compound; case; functional; remark; thermodynamic threshold (T = 0 K) [eV]
gas-phase dissociative electron attachment e⁻ + Zn(OH)(hfac) → Zn(hfac) + OH⁻; hfac: hexafluoroacetylacetonato; PBE0-D3(BJ)//ωB97X-D3(BJ); not checked against measurements; 2.38
process YHCl2(g) + e⁻ → YHCl(g) + Cl⁺(g) + 2e⁻; -; B2GP-PLYP-D3(BJ)//ωB97X-D3(BJ); not checked against measurements; 18.22
gas-phase ion-pair formation e⁻ + TiCl3(StBu) → TiCl2(StBu)⁺ + Cl⁻ + e⁻; -; ωB97M-V//ωB97X-D3(BJ); not checked against measurements; 7.82
gas-phase dissociative ionization e⁻ + Ir(acac)2 → Ir(acac) + acac⁺ (rearranged) + 2 e⁻; acac: acetylacetonato; r2SCAN-D4//ωB97X-D3(BJ); not checked against measurements; 13.56